When the (110) surface plane of BaPd₅Sb₄ (I4̄, tetragonal) is calculated with DFT-PBEsol, the surface formation energy is 0.60 J m-2.
When the (111) surface plane of BaLaGaO₄ (P2₁2₁2₁, orthorhombic) is calculated with DFT-r2SCAN, the surface formation energy is 1.08 J m-2.
We ran DFT-r2SCAN on the (001) surface plane of Tl₂Sb₂O(PO₄)₂ (P2₁/c, monoclinic) and found that its surface formation energy is 0.22 J m-2.
We ran DFT-r2SCAN on the (10-11) surface of LiPd2Be13B2 (P-6m2) and found that its surface formation energy is 1.86 J m-2.
We ran DFT-r2SCAN on the (001) surface plane of ordered CaPbZr₀.₅Ti₁.₅O₆ (P1, triclinic) and found that its surface formation energy is 0.97 J m-2.
When the (201) surface plane of indium antimonide (Pbam, orthorhombic) is calculated with r2SCAN+rVV10, the surface formation energy is 0.50 J m-2.
When the (001) surface plane of BiAl₄Sn₃P₄S₂₀Br (P1, triclinic) is calculated with r2SCAN+rVV10, the surface formation energy is 0.11 J m-2.
We ran r2SCAN+rVV10 on the (102) surface plane of BaBe₂As₂ (I4/mmm, tetragonal) and found that its surface formation energy is 0.69 J m-2.
We ran r2SCAN+rVV10 on the (001) surface plane of rhenium sulfide selenide (C2/c, monoclinic) and found that its surface formation energy is 0.17 J m-2.
When the (211) surface plane of Rh₃Ga₇ (Im3̄m, cubic) is calculated with DFT-r2SCAN, the surface formation energy is 1.00 J m-2.
When the (0001) surface plane of Na₄HgP₂ (R3̄m, rhombohedral) is calculated with r2SCAN+rVV10, the surface formation energy is 0.29 J m-2.
When the (10-1) surface of Cu3Ta7O19 (P21/m) is calculated with r2SCAN+U, the surface formation energy is 1.17 J m-2.
When the (100) surface plane of HgGa₂O₄ (Fd3̄m, cubic) is calculated with DFT-r2SCAN (remark: may be polar), the surface formation energy is 1.18 J m-2.
When the (0001) surface plane of BiAsTeSeS (R3m, rhombohedral) is calculated with r2SCAN+rVV10, the surface formation energy is 0.18 J m-2.
When the (110) surface of ZnSiSbAs (Cc) is calculated with DFT-r2SCAN (remark: may be polar), the surface formation energy is 0.80 J m-2.
When the (112) surface plane of TlAgTe (Pnma, orthorhombic) is calculated with r2SCAN+rVV10, the surface formation energy is 0.44 J m-2.